Calculated properties

* Al7 As7 In1 P1 (space group No. 8), neutral H in an interstitial position, 32-atom supercell, referenced to the pure elements: WC (remark: doubtful: it includes the strain energy of another functional's geometry) formation enthalpy 1.7 eV
* Ir2 Ni8 Zn1(0 0 1) surface (space group No. 12), film thickness 10.9 Å: HISS DOS within ~0.2 eV of E$_F$ 0.224 states/eV per atom, spin polarization near the Fermi level 19.80 %, largest local spin magnetic moment μ$_{spin}$ 1.131 μ_B
* Ru4Sb3AsS4 (space group P1): AK13 (remark: doubtful) average electron effective mass 1.03 mₑ
* Ag1 Ba1 Pd1 (space group No. 187), substitutional Pt impurity at the Ag site, substitution level 1/12: r2SCAN (remark: doubtful) substitution energy E$_{sub}$ -0.8 eV
* Ag2 Cd1 Pd1 (space group No. 123): LDA DOS within ~0.4 eV of E$_F$ 0.272 states/eV per atom
* CaAg2ZnF8 (space group C2/m), (010) surface, 10.3 Å film: LDA workfunction 7.5 eV
* Bi1 Sb1 Se2 Te1 (space group No. 11), two-dimensional structure, 1L nanosheet: LDA valence band maximum below the vacuum level 5.8 eV
* Al2 Mo1 N4 W1 (space group No. 156), substitutional C impurity at the N site (next to 4 Al), substitution level 1/16: r2SCAN+SOC substitution energy E$_{sub}$ 4.3 eV